With r2SCAN, we obtain for Al at the Σ13 (320) symmetric tilt grain boundary about [001] in fcc Cu (solute on the roomiest Cu site, 0.69 nm² of boundary per solute atom) (remark: this method missed its lab check) a segregation energy from a substitutional site in bulk Cu (negative if bound) of -0.21 eV.